Calculated properties

At the level of a mean-field microkinetic model on rev-vdW-DF2 (worse than guessing on published processes), thermal ALD of W on W(110) from WCl6, then CH3CH2I, then H2 (doses: 10 Pa for 2 s then 100 Pa for 10 s then 100 Pa for 10 s, with 5 s purges) (remark: this model missed its lab check; no growth of W, with solid WC favoured; that may be false, as this functional puts deposition too far uphill) shows a net W growth per cycle at 300 °C of 0.00 atoms/nm².